With B3LYP-D4/C-PCM, we obtain for the second saddle point along the reaction path for In–Sb bond rupture by HCl in water-solvated InCl$_{2}$(H$_{2}$O)-SbH$_{2}$ (cluster model for InSb) (3 further explicit waters, etchant at 1 mol/L, its parts already together, a path on which the metal first binds the new group; at this point: 2 H transfers) a In-Sb distance (bond to the leaving group) of 2.769 Å and a magnitude of the imaginary frequency of 731 cm-1. Calculations on the third saddle point along the reaction path for In–Sb bond rupture by H$_{3}$PO$_{4}$ in water-solvated InCl$_{2}$(H$_{2}$O)-SbH$_{2}$ (cluster model for InSb) (3 further explicit waters, etchant at 1 mol/L, a path on which the metal first binds the new group; at this point: In-Sb breaks) with B3LYP-D4/C-PCM yield a In-Sb distance (bond to the leaving group) of 3.941 Å and a magnitude of the imaginary frequency of 58 cm-1.